Computed values

β-CdP2 (P43212), Ge on P's site, site 8b at 0.19 0.71 0.43 / HSE / transition level above valence band (+1/0): 0.22 eV / transition level below conduction band (+1/0): 1.92 eV / transition level above valence band (0/-1): 0.76 eV / transition level below conduction band (0/-1): 1.38 eV
Hf2 N2 Se1 (P6_3/mmc, hexagonal), point defect F(Se) / r2SCAN with HSE06 band edges / transition level above valence band (+1/0): 1.46 eV / transition level below conduction band (+1/0): 0.01 eV
Sc3In3ZrSe8 (R-3m), Sn on In's site / r2SCAN+rVV10 with HSE06 band edges / transition level above valence band (+1/0): 0.28 eV / transition level below conduction band (+1/0): 0.01 eV
aragonite-type PbCO3, point defect La(Pb) / HSE / transition level above valence band (+1/-1): 3.96 eV / transition level below conduction band (+1/-1): 0.66 eV
Ge2 K2 O7 Zr1 (C2/c, monoclinic), point defect Ge(Zr) / r2SCAN with HSE06 band edges (remark: further charges may be stable) / transition level above valence band (+1/0): 1.50 eV / transition level below conduction band (+1/0): 4.44 eV
Ge2 Mg1 O5 (P-1, triclinic), point defect Cr(Mg) / HSE (remark: further charges may be stable) / transition level above valence band (+3/+2): 0.11 eV / transition level below conduction band (+3/+2): 4.55 eV / transition level above valence band (+2/+1): 0.18 eV / transition level below conduction band (+2/+1): 4.48 eV / transition level above valence band (+1/0): 3.62 eV / transition level below conduction band (+1/0): 1.04 eV
monoclinic HfO2 (P21/c), Ca on Hf's site next to Y on Hf's site / PBE0 (remark: the host may rearrange around Ca_Hf–Y_Hf(-1)) / transition level above valence band (-1/-3): 2.04 eV
CaMgSi (Pnma), P on Si's site / r2SCAN with HSE06 band edges / transition level above valence band (+1/0): 0.28 eV / transition level below conduction band (+1/0): 0.01 eV
PKU-5 (Al4B6O15), B vacancy, site 9b at 0.18 0.04 0.31 / r2SCAN with HSE06 band edges / transition level above valence band (-1/-2): 3.57 eV / transition level below conduction band (-1/-2): 4.19 eV / transition level above valence band (-2/-3): 4.54 eV / transition level below conduction band (-2/-3): 3.23 eV
Cd(CH4N2S)2(SCN)2·2H2O (P-1, triclinic), point defect In(Cd) / HSE / transition level above valence band (+1/0): 2.88 eV / transition level below conduction band (+1/0): 1.85 eV / transition level above valence band (0/-1): 2.90 eV / transition level below conduction band (0/-1): 1.84 eV
Ga1 In1 N2 (I-42d, tetragonal), point defect Si(Ga) / r2SCAN with HSE06 band edges (remark: Its formation energy is below zero at every Fermi level, so either the crystal takes up this defect in bulk, or a competing phase that would limit it isn't listed) / transition level above valence band (+1/0): 1.49 eV / transition level below conduction band (+1/0): 0.01 eV
wurtzite CdTe, point defect I(Te) / HSE / transition level above valence band (+1/0): 1.60 eV / transition level below conduction band (+1/0): 0.01 eV; vs experiment: CdTe (F-43m): defect level below the conduction band = 0.0148 eV (for I, donor, Te site, Hall effect)
Br7 Nb3 S1 (P3m1, trigonal), point defect H(i) / r2SCAN+rVV10 with HSE06 band edges / transition level above valence band (+1/0): 0.66 eV / transition level below conduction band (+1/0): 0.94 eV / transition level above valence band (0/-1): 1.33 eV / transition level below conduction band (0/-1): 0.28 eV
Cd1 Mg4 S5 (I-4m2, tetragonal), point defect S(Cd) / r2SCAN with HSE06 band edges / transition level above valence band (+2/+1): 0.35 eV / transition level below conduction band (+2/+1): 3.38 eV / transition level above valence band (+1/0): 1.09 eV / transition level below conduction band (+1/0): 2.65 eV / transition level above valence band (0/-1): 2.27 eV / transition level below conduction band (0/-1): 1.46 eV
beta-MoSi2, point defect In(Si) / r2SCAN with HSE06 band edges / transition level above valence band (0/-1): 0.00 eV / transition level below conduction band (0/-1): 0.54 eV
takedaite (Ca3(BO3)2), point defect Cl(O) / HSE / transition level above valence band (+1/-1): 4.56 eV / transition level below conduction band (+1/-1): 2.19 eV
Mg1 O5 Sn2 (Cmcm, orthorhombic), point defect Mg(i) / r2SCAN with HSE06 band edges (remark: further charges may be stable) / transition level above valence band (+2/+1): 3.41 eV / transition level below conduction band (+2/+1): 0.19 eV / transition level above valence band (+1/0): 3.55 eV / transition level below conduction band (+1/0): 0.05 eV
trirutile ZnSb2O6, point defect Si(Sb) / HSE / transition level above valence band (0/-1): 1.01 eV / transition level below conduction band (0/-1): 1.76 eV
beta-Si3N4 (P6_3/m, hexagonal), point defect N(i) / r2SCAN with HSE06 band edges / transition level above valence band (+2/+1): 0.36 eV / transition level below conduction band (+2/+1): 5.40 eV / transition level above valence band (+1/0): 1.21 eV / transition level below conduction band (+1/0): 4.56 eV / transition level above valence band (0/-1): 2.18 eV / transition level below conduction band (0/-1): 3.59 eV
As1 Ga1, As(Ga)-H(i) / r²SCAN / transition level above valence band (+1/-1): 0.84 eV
O5 Sn2 Zn1 (Cmcm, orthorhombic), point defect Cl(O), site 4c at 0 0.78 0.25 / r2SCAN with HSE06 band edges / transition level above valence band (+1/0): 2.72 eV / transition level below conduction band (+1/0): 0.02 eV
C1 Cs1 N1 Se1 (Pnma, orthorhombic), point defect V(C) / DD-RSH-CAM / transition level above valence band (-1/-2): 5.01 eV / transition level below conduction band (-1/-2): 1.57 eV
Pt1 Sb1 Si1 (Pbca, orthorhombic), point defect Se(Sb) / r2SCAN with HSE06 band edges / transition level above valence band (+1/0): 0.38 eV / transition level below conduction band (+1/0): 0.01 eV
SrCa2P2 (P-3m1), Mn on Ca's site / HSE / transition level above valence band (+1/0): 0.13 eV / transition level below conduction band (+1/0): 2.19 eV
Na2PdP2O7 (C2/c), interstitial H / HSE / transition level above valence band (+1/0): 2.38 eV / transition level below conduction band (+1/0): 1.31 eV / transition level above valence band (0/-1): 3.11 eV / transition level below conduction band (0/-1): 0.58 eV
CuAu-I ordered InGaAs2, C(As)-Zn(Ga), an ordered alloy / r²SCAN (remark: at or just beyond a band edge in HSE06) / transition level above valence band (-1/-2): -0.27 eV
As7 In8 P1 (F-43m, cubic), point defect V(In), site 16e at 0.13 0.13 0.13 / r2SCAN+rVV10 with HSE06 band edges / transition level above valence band (+1/0): 0.53 eV / transition level below conduction band (+1/0): 0.00 eV
Gd2S3-type Y₂O₃, Mn incorporated on the Y sublattice, site 4c at 0.26 0.25 0.95 / r2SCAN with HSE06 band edges (remark: further charges may be stable) / transition level above valence band (0/-1): 2.28 eV / transition level below conduction band (0/-1): 1.99 eV
Be1 Cd3 Te4 (I-42m, tetragonal), point defect Cd(i) / DD-RSH-CAM (remark: further charges may be stable) / transition level above valence band (+2/+1): 1.35 eV / transition level below conduction band (+2/+1): 1.07 eV / transition level above valence band (+1/0): 1.55 eV / transition level below conduction band (+1/0): 0.87 eV
Ba3 Ca2 N6 Si2 (C2/c, monoclinic), point defect N(Si) / HSE / transition level above valence band (+1/-1): 1.53 eV / transition level below conduction band (+1/-1): 1.10 eV / transition level above valence band (-1/-2): 2.57 eV / transition level below conduction band (-1/-2): 0.06 eV
Cd4TeSe3 (P-43m), Ho on Cd's site / HSE (remark: further charges may be stable; 4f levels left out) / transition level above valence band (+1/0): 1.41 eV / transition level below conduction band (+1/0): 0.01 eV
O1 S1 Zn2 (I-42d, tetragonal), point defect N(S) / HSE (remark: further charges may be stable) / transition level above valence band (+2/+1): 0.51 eV / transition level below conduction band (+2/+1): 2.05 eV / transition level above valence band (+1/-1): 0.88 eV / transition level below conduction band (+1/-1): 1.68 eV